{"compound": "bare Co(0001) surface", "system": "surface Co atom (bonded to 9 Co, and to C and Al of the adsorbate; 0.1 Å above the adsorbate-free surface's top heavy atom) beside intact adsorbed AlEt3, coverage = 1.19/nm2", "method": "r²SCAN ΔSCF on r²SCAN+rVV10 geometries", "remark": "its lab check passed, but had no case like this; partly dissociated, with a bond stretched by over 18%; its calibration, in a metal, may not carry over; at best metastable, as a reacted form is lower; about the mean of a spin-split line", "BE(Co 2p3/2) relative to the Fermi edge with single-line experimental calibration [eV]": 778.40}